Calculated properties

According to SOGGA, AgGeS$_{4}$Sc (I$\bar{4}$) (remark: doubtful: it relaxed to a cell whose proportions differ from the given one's by over 8%) has a hole conductivity effective mass (directional harmonic mean) of 1.849 m0.

At the PBEsol+D3 level, the silver bismuth fluoride AgBiF$_{4}$ (I4$_{1}$/amd) shows a bulk elastic modulus of 91 GPa.

According to PBEsol+DMFT, Co$_{3}$Mn$_{2}$Ni$_{3}$Pt$_{3}$W (P$\bar{1}$) has a largest persistent d-electron local moment in the paramagnet of 3.718 Bohr magnetons and a largest instantaneous d-shell magnetic moment of 3.850 Bohr magnetons.

According to WC, intermetallic NbRh$_{2}$Zn (I4/mmm) has a density of electronic states g(E) within roughly 0.2 eV on either side of the Fermi level of 0.385 states/eV per atom and an average Fermi velocity of 5.606 10⁵ m/s.

At the r2SCANh level, Ga$_{2}$InPSb$_{2}$ (I$\bar{4}$m2) shows a V/N of 27.5 A^3/atom.

At the r²SCAN level, AsB$_{4}$N$_{2}$P (R3m) (+2.4% uniaxial strain along [11-20]) (remark: without LO-TO splitting) shows a top zone-centre optical mode of 1095 cm⁻¹.

At the PET-OMAD-S (machine-learned potential) level, intermetallic Cu$_{3}$Sn (P6$_{3}$/mmc) (-2% biaxial strain in the (0001) plane) shows a frequency of the lowest Γ-point optical mode (negative values denote imaginary frequencies) of 94.66 cm⁻¹.

According to HSE06, the calcium zirconium lead oxide Ca$_{4}$Zr$_{3}$PbO$_{12}$ (Im$\bar{3}$m) has a V/N of 14.0 A^3/atom.

At the LDA level, MoRe$_{2}$S$_{5}$Se (Cm) (remark: doubtful: it includes the strain energy of another functional's geometry) shows an E$_{f}$ of -0.66 eV per atom.

At the LAK level, Ba2CdO3 (P-3m1) shows a m$_{e}$* of 0.41 m0.

According to r²SCAN, GaAl2AsBi2 (P3m1) has a frequency of the lowest Γ-point optical mode (negative values denote imaginary frequencies) of 24.49 cm⁻¹, a direction-averaged lattice contribution to the thermal conductivity at 300 K of 8.551 W m⁻¹ K⁻¹, a 300 K lattice thermal conductivity (LTC) transverse to the c axis of 10.23 W m⁻¹ K⁻¹ and a κ$_{l}$,avg (300 K, no isotope scattering) of 8.577 W m⁻¹ K⁻¹.

According to HSE06, In$_{2}$SSe (P2/m) has a frequency of the lowest Γ-point optical mode (negative values denote imaginary frequencies) of 38.59 cm⁻¹.

According to PET-OMat-S (machine-learned potential), Mg$_{4}$SSe$_{2}$Te (P$\bar{4}$m2) (-1.6% uniaxial strain along [110]) has an E$_{strain}$ of 0.588 meV atom⁻¹ and a longitudinal stress in uniaxial tension (+) or compression (−) of -0.429 GPa.

At the PBEsol level, La2AlSi2 (Immm) shows a V/N of 22.7 A^3/atom.

At the r²SCAN level, the strontium iron rhodium phosphide SrFeRhP$_{2}$ (I$\bar{4}$m2) (remark: without LO-TO splitting) shows a top zone-centre optical mode of 398 cm⁻¹.

According to HSEsol, intermetallic LaMgNi$_{2}$Ga$_{2}$ (P$\bar{3}$m1) has a frequency of the lowest Γ-point optical mode (negative values denote imaginary frequencies) of 103.5 cm⁻¹.

At the r²SCAN level, the zirconium hafnium selenide ZrHfSe$_{4}$ (C2/m) shows a theoretical min. direct gap of 0.689 eV.

According to SevenNet-l3i5 (machine-learned potential), Al$_{2}$Ga$_{2}$N$_{3}$P (P3m1) has a frequency of the lowest Γ-point optical mode (negative values denote imaginary frequencies) of 54.14 cm⁻¹.

According to r²SCAN, CaClO$_{2}$Sb (P2$_{1}$/m) has a theoretical electronic band gap of 3.75 eV.

According to r2SCAN-L, intermetallic TiRuRhMg (F$\bar{4}$3m) has an E$_{f}$ of -0.56 eV per atom.

According to HISS, Ga$_{2}$La$_{2}$O$_{2}$SSe$_{3}$ (Pmc2$_{1}$) has a theoretical min. direct gap of 3.117 eV.

At the PET-OMAD-S (machine-learned potential) level, intermetallic Mg$_{2}$YAg (F$\bar{4}$3m) (remark: without LO-TO splitting) shows a top zone-centre optical mode of 245 cm⁻¹.

According to r²SCAN, CdBeSSe (Cm) has a frequency of the lowest Γ-point optical mode (negative values denote imaginary frequencies) of 33.01 cm⁻¹, an orientationally averaged electronic relative permittivity ε$_{r}$,∞ of 5.794 and a directionally averaged long-wavelength refractive index of 2.407.

According to PBEsol, the barium strontium titanium sulfide BaSrTiS$_{4}$ (P2$_{1}$/m) (remark: without LO-TO splitting) has a top zone-centre optical mode of 472 cm⁻¹.

At the r²SCAN level, AlAs$_{2}$B (Pmn2$_{1}$) shows a V/N of 18.0 A^3/atom.

At the r2SCAN0 level, Br$_{6}$CsSbSn (P312) shows a theoretical electronic band gap of 4.11 eV.

According to PBEsol, Sr2Mg2Au2Si3Ge (C2) has an E$_{f}$ of -0.54 eV per atom.

At the r²SCAN level, Ca$_{2}$Se$_{2}$SrTe (Cm) shows a V/N of 29.8 A^3/atom.

At the r²SCAN level, the lead oxide Pb$_{3}$O$_{4}$ (Pbam) (-1.5% biaxial strain in the (100) plane) shows an E$_{strain}$ of 3.923 meV atom⁻¹ and a mean biaxial stress (tension positive) of -2.542 GPa.

According to PBEsol, MnPt2Ni2 (C2/m) (remark: not the ground state) has an E$_{f}$ of -0.14 eV per atom.

At the CAM-B3LYP level, the lithium aluminum oxide LiAlO$_{2}$ (I$\bar{4}$2d) shows a theoretical electronic band gap of 10.35 eV.

According to HSE06+BSE, AsO$_{8}$Sr$_{3}$V (R3m) has an exciton binding energy (lowest direct state) of 2.153 eV, a lowest dipole-allowed exciton energy of 3.967 eV and a n at 589 nm including e–h interaction of 1.929.